Simulation summary

We ran PBEsol on the band of the antisymmetric Si-O stretch of OH bonded to Si (mixed with the bend of OH bonded to Si; one mode per cell) at the reacting site before the step O-H* + SiMe3Cl → O-SiMe3* + HCl on a-SiO2 with 4.1 surface OH sites per nm² (simulation cell of 1.5 nm²) (remark: such values missed their lab check in r2SCAN+rVV10; one small patch, and a learned potential made the glass) and found that its band position (harmonic approximation) is 1019 cm^-1.